V_N defect in the interface region of a-Al$_{2}$O$_{3}$ on a-Si$_{3}$N$_{4}$, 3.1 Å from interface 2 in a-Si$_{3}$N$_{4}$, coordinated by 3 Si; r²SCAN (remark: one site in one model; one charge is only metastable; the glass itself may hold the carrier; not converged with the cell's size; the same calculation in HSE06 missed its lab check); E$_{t}$ − E$_{v}$ (+3/+1), a-Si$_{3}$N$_{4}$: -0.42 eV
Si dangling-bond center (•Si≡N3) with its Si replaced by As near the interface between SiO$_{2}$ and the underlying Si$_{3}$N$_{4}$, 6.8 Å from interface 1 on the amorphous Si$_{3}$N$_{4}$ side; r²SCAN (remark: one site in one model; the same calculation in HSE06 missed its lab check); E$_{t}$ − E$_{v}$ (0/-2), a-Si$_{3}$N$_{4}$: 2.46 eV